DFT results

DFT (r2SCAN) gives Bi substituting for Se (site 1 of 3) in a sheet of Hf2PtS3Se3 (1 in 9) a substitution energy of 1.98 eV. DFT-PBEsol gives Ni₅Pt₂Fe₅ [C2/m] an atomic volume of 11.6 Å^3/atom. WC predicts that the Cl_S defect in VAg₃SSe₃ [R3m] (1 out of 4) has a substitution energy of 0.08 eV. DFT (r2SCAN) gives GaV₄Si [P4/mmm] an atomic volume of 13.3 Å^3/atom.